First-principles data

formula & system & method & remark & reaction threshold energy from thermochemistry at 0 K [eV] \\
\hline
electron-impact ion-pair formation from gas-phase IrCl$_2$ giving IrCl⁺ and Cl⁻ & - & r2SCAN-D4//ωB97X-D3(BJ) & not checked against measurements & 9.66 \\
ionizing collision of an electron with a free AlI$_3$ molecule producing AlI$_2$ + I⁺ + 2e & - & B2GP-PLYP-D3(BJ)//ωB97X-D3(BJ) & not checked against measurements & 13.58 \\
gas-phase DEA channel HfCl$_3$(NiPr$_2$) + e⁻ → HfCl$_3$ + NiPr$_2$⁻ & - & r2SCAN-D4//ωB97X-D3(BJ) & not checked against measurements & 3.44 \\
the gas-phase dissociative ionization e⁻ + SiH3Cl → SiH3 + Cl⁺ + 2 e⁻ & - & PBE0-D3(BJ)//ωB97X-D3(BJ) & not checked against measurements & 17.51 \\
ionizing collision of an electron with a free SiFBr$_2$ molecule producing SiFBr + Br⁺ + 2e & - & r2SCAN-D4//ωB97X-D3(BJ) & not checked against measurements & 14.24 \\
the gas-phase dissociative electron attachment e⁻ + SiMe(OSiH3) → SiMe⁻ + SiH3O & - & PBE0-D3(BJ)//ωB97X-D3(BJ) & not checked against measurements & 4.27 \\
gas-phase dissociative ionization e⁻ + GeCl2(NCMe) → GeCl(NCMe)⁺ + Cl + 2 e⁻ & NCMe: acetonitrile & ωB97M-V//ωB97X-D3(BJ) & not checked against measurements & 10.03 \\
the gas-phase dissociative electron attachment e⁻ + TeMe(CF3) → Te(CF3) + CH3⁻ & - & r2SCAN-D4//ωB97X-D3(BJ) & not checked against measurements & 2.29 \\
gas-phase dissociative ionization e⁻ + MgH(iPr) → Mg(iPr) + H⁺ + 2 e⁻ & - & PBE0-D3(BJ)//ωB97X-D3(BJ) & not checked against measurements & 16.31 \\
gas-phase dissociative electron attachment e⁻ + GaEt2Cl → GaEt2 + Cl⁻ & - & r2SCAN-D4//ωB97X-D3(BJ) & not checked against measurements & 1.12 \\
gas-phase dissociative electron attachment e⁻ + C6H5Cl → C6H4Cl (SMILES Clc1[c]cccc1) + H⁻ & parent molecule: chlorobenzene & r2SCAN-D4//ωB97X-D3(BJ) & not checked against measurements & 3.96 \\
ionizing collision of an electron with a free VO$_2$Br molecule producing VO$_2$ + Br⁺ + 2e & - & B2GP-PLYP-D3(BJ)//ωB97X-D3(BJ) & not checked against measurements & 15.91 \\